First-principles data

Formula	Theory	Remark	Shortest bond from adsorbate Zn to surface Cu [Å]	Zn-I bond length within the adsorbate [Å]
ZnI adsorbate on Cu(111)	rev-vdW-DF2	some starts fell apart, so it may be short-lived	2.48	2.44